DFT results

## AlN (aluminum nitride), titanium-lithium pair (Ti_Al–Li_Al), charge +1, spin 1, about C1 symmetry, nucleus: N with 3 Al at 1.89 to 1.92 Å and 1 Li at 2.16 Å, with the most spin
DFT-HSE06 results
remark: the ground state is unsure
smallest-magnitude principal value of the ¹⁴N hyperfine tensor: -7.47 MHz
intermediate-magnitude principal value of the ¹⁴N hyperfine tensor: -7.85 MHz
largest-magnitude principal value of the ¹⁴N hyperfine tensor: 44.9 MHz
core spin-polarisation contribution to the ¹⁴N Fermi contact term: -17.3 MHz

## GaN (gallium nitride), scandium-calcium pair (Sc_Ga–Ca_Ga), charge 0, spin 1/2, about C1 symmetry, nucleus: N with 3 Ga at 1.96 to 1.99 Å and 1 Ca at 2.25 Å, with the most spin
DFT-HSE06 results
smallest-magnitude principal value of the ¹⁴N hyperfine tensor: -7.47 MHz
intermediate-magnitude principal value of the ¹⁴N hyperfine tensor: -7.53 MHz
largest-magnitude principal value of the ¹⁴N hyperfine tensor: 101 MHz
core spin-polarisation contribution to the ¹⁴N Fermi contact term: -36.9 MHz